Simulation summary

An O atom (bonded to 2 In and 2 Zn; 3.88 Å from the defect) at interstitial H (charge -1; as a hydroxyl; nearest metals Ga at 2.3 Å, In at 2.7 Å, Zn at 2.7 Å, In at 2.9 Å and In at 3.0 Å) in amorphous In-Ga-Zn oxide (In:Ga:Zn = 2:1:3) was studied in r2SCAN (remark: such values missed their lab check; a learned potential made the glass; the structure isn't a minimum in HSE06; it may ionize in a larger cell; metals trap two of the electrons, and in HSE06 such forms are almost never as stable as charge +1; the sign means little, as η is near 1), where its ¹⁷O QCC (C_Q) equals -2.03 MHz and its electric field gradient asymmetry parameter equals 0.95. The recoil ejection of HfF from the surface of fluorine-modified monoclinic HfO2(-111) (formerly bare, O substituted by 2 F, 5.3 per nm²) (HfF launched outward along the surface normal with 20.54 eV, all its atoms at one velocity, 3 Hf-O and 4 Hf-F surface bonds, Hf 1.86 Å below the highest atom, 1.31 nm² cell at 0 K, single run, the outgoing fragment being the kicked atoms with any ligands still hanging on, minus any that broke away) was studied in r²SCAN molecular dynamics (remark: may be off, as the trajectory didn't conserve energy well), where its kinetic energy of the leaving fragment in the normal direction, t = 13.13 fs equals 19.39 eV, its kinetic energy of the leaving fragment in the normal direction, t = 23.66 fs equals 17.32 eV, its kinetic energy of the leaving fragment in the normal direction, t = 37.04 fs equals 13.94 eV, its kinetic energy of the leaving fragment in the normal direction, t = 51.36 fs equals 10.20 eV, its kinetic energy of the leaving fragment in the normal direction, t = 68.49 fs equals 7.00 eV and its kinetic energy of the leaving fragment in the normal direction, t = 88.5 fs equals 5.06 eV.